DFT results

Nb3AlC [Cmcm] by WC (remark: doubtful: it includes the strain energy of another functional's geometry) => energy of formation -0.49 eV per atom